When B5NP4 (R3m) is calculated with GFN1-xTB (tight binding), the bulk modulus B0 is 185 GPa.

When FeB-type TiSi (Pnma) is calculated with PBEsol, the bulk modulus B0 is 156 GPa.